GAM gives Ta$_2$CrCu (space group Fm-3m) a density of states within about 0.2 eV of the Fermi energy of 0.860 states/eV per atom, a mean magnitude of the group velocity on the Fermi surface of 2.592 10⁵ m/s, an isotropic shear modulus μ (Hill approximation) of 69.45 GPa, a polycrystalline Young's modulus (Hill) of 186.6 GPa, an elastic modulus C$_{11}$ of 261.0 GPa and an elastic modulus C$_{12}$ of 167.5 GPa.
BEEF-vdW predicts that SAt (space group P-1) (at the lattice parameters of SeAt) (remark: without LO-TO splitting) has a highest Γ-point phonon frequency of 422 cm-1.
HSE12 predicts that AgNi$_2$In (space group P6$_3$/mmc) has a calculated band gap E$_g$ of 0.00 eV.
TM predicts that HfMoVN$_3$ (space group Imm2) has a density of states within about 0.2 eV of the Fermi energy of 0.547 states/eV per atom.